Calculated properties

According to GGA-PBEsol, a (100) film of GeO2 (about 11 Å thick, with Te for the outermost O) has a DOS near E_F (about ±0.2 eV) of 0.217 states/eV per atom.

According to PET-OMat-S (machine-learned potential), GeSi3C3Sn (space group P3m1, no. 156) (remark: without LO-TO splitting) has an ω_max(Γ) of 787 cm-1.

At the PBEsol+D3(BJ) level, a (010)-oriented surface of ordered Cd0.75Zn0.25Se (space group Cm, no. 8) (t_film = 6.3 Å) shows a valence band maximum below the vacuum level of 5.81 eV.

According to PET-OMAD-S+D3(BJ) (machine-learned potential), Zn4CdSe3Te2 (space group R3m, no. 160) has a Voigt–Reuss–Hill shear modulus of 20.92 GPa, a Young's modulus (Voigt–Reuss–Hill average) of 55.95 GPa, a single-crystal elastic constant C11 of 87.69 GPa, a single-crystal elastic constant C12 of 41.41 GPa, a single-crystal elastic constant C13 of 37.78 GPa and a single-crystal elastic constant C33 of 108.4 GPa.

At the PW91 level, a (11-20)-oriented surface of Cd5SSe2Te2 (space group R3m, no. 160) (t_film = 4.5 Å) (remark: doubtful: it includes the strain energy of another functional's geometry) shows a surface energy γ of 0.22 J/m^2.

According to DFT-LDA, Ta3HfSe3O5 (space group Pmm2, no. 25) has a DOS near E_F (about ±0.4 eV) of 0.382 states/eV per atom.

At the GGA-PBEsol level, a (10-10)-oriented surface of wurtzite gallium nitride (space group P63mc, no. 186) (t_film = 11.0 Å) shows a nearest-neighbor distance averaged over all atoms of 1.891 Å, a film thickness (nucleus to nucleus) of 9.155 Å and a minimum distance between any two atoms of 1.812 Å.

According to DFT-LDA, S_i⁰ in ordered ZnS0.5Te0.5 (space group R3m, no. 160) (relative to the pure elements, supercell of 28 atoms) (remark: doubtful: it includes the strain energy of another functional's geometry) has a formation energy E_f of 0.30 eV.